* orthorhombic Na<sub>2</sub>SiAs<sub>2</sub> (Ibam, orthorhombic): r2SCAN average volume per atom 23.9 Å³/atom
* tetragonal Cs<sub>2</sub>RbCaCl<sub>5</sub> (I4/mcm, tetragonal): r²SCAN+rVV10 average volume per atom 34.7 Å³/atom
* double perovskite Y<sub>2</sub>CoMnO<sub>6</sub>: PBE average volume per atom 11.1 Å³/atom
* MgWMoO4 (Ima2): r²SCAN+U average volume per atom 12.0 Å³/atom
* TlPb2ScS4 (Cmmm): r²SCAN+rVV10 average volume per atom 24.7 Å³/atom
* orthorhombic Rb<sub>2</sub>NiAs<sub>2</sub> (Cmcm, orthorhombic): PBE average volume per atom 30.1 Å³/atom
* cubic YPt (Pm-3m, cubic): r2SCAN average volume per atom 21.1 Å³/atom
* orthorhombic lead bromide iodide (PbIBr) (Pnma, orthorhombic): HSEsol average volume per atom 33.1 Å³/atom